r2SCAN meta-GGA run on Mo substituting for Si at the (114)[1-10] symmetric tilt grain boundary in C11b WSi2, most stable site, one solute atom per 0.82 nm² finished: shortest Mo-Si distance from the solute = 2.31 Å, shortest Mo-W distance from the solute = 2.66 Å, Bader charge of the Mo solute = 0.02 e, Hirshfeld magnetic moment of the Mo solute = 0.00 μB, Voronoi volume of the Mo solute = 13.9 Å³